DFT results

GGA-PBEsol gives K4SnSiO6 in P21/m a mean distance from Sn to its 5 nearest neighbours of 2.026 Å and a mean distance from Si to its 5 nearest neighbours of 1.778 Å.

GGA-PBEsol gives K8SnSi3O12 in Pm, monoclinic a mean distance from Sn to its 5 nearest neighbours of 2.000 Å and a mean distance from Si to its 5 nearest neighbours of 1.772 Å.

GGA-PBE predicts that TiSnP2N6 in Imm2, orthorhombic has a mean distance from Sn to its 5 nearest neighbours of 2.094 Å.